DFT-HSE06 predicts that magnesium on the aluminum site next to titanium on the aluminum site (Mg_Al–Ti_Al) in wurtzite aluminum nitride [P63mc] (charge +1, spin 1/2, about Cs symmetry, nucleus: N with 4 Al at 1.89 to 1.90 Å, 2.9 Å from the atom with the most spin, mean of 2 alike) has an isotropic ¹⁴N hyperfine coupling a of 2.56 MHz, an axial ¹⁴N hyperfine coupling b (A∥ = a + 2b) of 3.25 MHz, a quadrupole coupling eQVzz/h of ¹⁴N of 0.39 MHz, a field-gradient asymmetry η of 0.17, a net spin on the atom (in its Voronoi cell) of 0.057 electrons and a net s spin on the atom (in its PAW sphere) of 0.002 electrons.